compound, space group, case, functional, result
ZnRhY, "P-62m, No. 189", "(10-10) facet, slab thickness = 6.1 Å", r2SCAN, DOS near EF (about ±0.2 eV) 0.513 states/eV per atom
Zn2RuY, "I4/mmm, No. 139", "(100) facet, slab thickness = 6.0 Å", r2SCAN, DOS near EF (about ±0.2 eV) 0.923 states/eV per atom
RhMoTaTi, "F-43m, No. 216", "(110) facet, slab thickness = 4.4 Å", PBEsol, DOS near EF (about ±0.2 eV) 0.759 states/eV per atom
InSc2Mg, "Pmmm, No. 47", "(110) facet, slab thickness = 5.2 Å", HSE06, DOS near EF (about ±0.2 eV) 0.824 states/eV per atom
Ru4WTa5, "P4/mmm, No. 123", -, r2SCAN, DOS near EF (about ±0.2 eV) 0.953 states/eV per atom
Al4Mo2Sc, "I4/mmm, No. 139", "(101) facet, slab thickness = 4.1 Å", PBEsol, DOS near EF (about ±0.2 eV) 0.791 states/eV per atom
Fe5Si, "P-3m1, No. 164", "(11-20) facet, slab thickness = 5.9 Å", HSE12s, DOS near EF (about ±0.2 eV) 0.262 states/eV per atom; spin polarisation of the electronic states near the Fermi level 10.04 %; maximum site-projected spin moment 3.192 μ_B
Ca3Pd2Au7, C2/m, "(100) surface, 9.0 Å film", r2SCAN, DOS near EF (about ±0.2 eV) 0.318 states/eV per atom